First-principles data

[HSE06 ΔSCF on r²SCAN+rVV10 geometries] bare β-Si3N4(0001), Si atom (in H6NSi3; bonded to 2 H and N, and to N of the surface; Si-N 1.76 Å, Si-surface N 1.78 Å; one of 2 alike) of reacted trisilylamine (split into H6NSi3 (on N and Si) and 3 × H (on Si)), coverage 0.67 per nm² (remark: its lab check passed, but had no case like this; the surface is metastable, as it has a lower form; other products may be lower): EB(Si 2p3/2) (adsorbate-free surface E_vac = 0, calibrated to one experimental line) = 107.49 eV, EB(Si 2p3/2) − EB(substrate Si 2p3/2) = 0.68 eV